Simulation summary

At the HSE06 level, Dy2O2Te (dysprosium oxytelluride) (C2/c, monoclinic) (remark: 4f moments left out) shows a net moment of 0.00 μB per atom. At the r2SCAN level, BiPtS (Imma, orthorhombic) shows a net moment of 0.00 μB per atom. According to r²SCAN+D4, GaGe3Te (R-3m, rhombohedral) has a volume of 25.7 Å³ per atom. According to r2SCAN, ScNbNi2P16 (P312, trigonal) has a width of the hyperbolic range of photon energy of 0.00 eV, a chroma C* of 3, a lightness L* of 73, a redness a* of 2, a yellowness b* of -2 and a least plasma energy over polarisations of 1.32 eV. According to PBEsol with the coupling to phonons, PdAgH2 (R-3m) has a Sommerfeld coefficient γ of 1.98 mJ/(mol K²). At the r²SCAN, of the electrons alone, at long wavelengths level, PbS (Cmcm) shows a birefringence of 0.662 and a refractive index of 3.478. When PbS (Fm-3m) is measured, the refractive index is 4.2. According to r²SCAN+rVV10, Li4AgI (R-3m, rhombohedral) has a largest atomic moment of 0.02 μB, a magnetisation of 0.02 T and a size of the spin polarisation at Fermi level of 8 %. At the the Bethe-Salpeter equation (on r²SCAN's bands) level, CaGeO3 wollastonite (P-1) (gap: G0W0) shows a binding energy of the lowest singlet exciton by the Bethe-Salpeter equation of 0.854 eV, a height of the first bright exciton above the lowest singlet of 0.000 meV, a separation of the lowest singlet from the first that isn't dark of 0.000 meV, a total oscillator strength of the first bright exciton of 0.22 per nm³, a best-polarised oscillator strength of the first bright exciton of 0.7 per nm³ and a height of the lowest singlet exciton above the lowest triplet of 233.2 meV. At the r²SCAN+rVV10 level, Al2SnO4 (Ama2, orthorhombic) shows an energy of formation of -2.72 eV per atom. According to rev-vdW-DF2, Zr2NBr2 (P-3m1, trigonal) has a volume of 19.6 Å³ per atom. At the r²SCAN+rVV10 level, CuTaO3 (R-3c, rhombohedral) shows a net moment of 0.00 μB per atom. According to r2SCAN, KMo2SbO8 (P-1, triclinic) has a holes' distance to the next band at their edge of 0.72 eV, an electrons' least distance to the next band, among the states near their edge of 0.11 eV, a holes' least distance to the next band, among the states near their edge of 0.57 eV, a distance from the electrons' edge to the other spin's of 0.00 eV and a distance from the holes' edge to the other spin's of 0.00 eV.